compound & system & theory & remark & result \\
\hline
free-standing (011) slab of polar orthorhombic (Pca21) Hf0.5Zr0.5O2 with 10 cation layers & polar axis c, Hf and Zr in alternate planes, bare & r2SCAN+rVV10 & not checked against measurements; it may have no barrier to the lower form; only metastable & average cation Bader charge in cation layer 7 (counted from the positive polar surface) 2.67 e; average cation Bader charge in cation layer 8 (counted from the positive polar surface) 2.67 e; average cation Bader charge in cation layer 9 (counted from the positive polar surface) 2.65 e; average cation Bader charge in cation layer 10 (counted from the positive polar surface) 2.61 e \\
free-standing (110) slab of polar orthorhombic (Pca21) ZrO2 with 16 cation layers & polar axis c, bare & r2SCAN+rVV10 & not checked against measurements & mean Bader charge of the cations in cation layer 7, counted inward from the surface and averaged over the two faces 2.68 e; mean Bader charge of the cations in cation layer 8, counted inward from the surface and averaged over the two faces 2.68 e \\